PET-MAD-S 1.6 (machine-learned potential) gives In6AlAs6Sb (space group R3m) (P = 2 GPa) a volume of 27.5 Å³ per atom.
r2SCAN gives CsKWO2F4 (space group Cm) a volume of 18.0 Å³ per atom.